DFT results

formula; case; functional; substitutional energy [eV]
C54 titanium disilicide; Hf_Ti, 1-in-12 replacement; PET-OMat-S (machine-learned potential); 0.46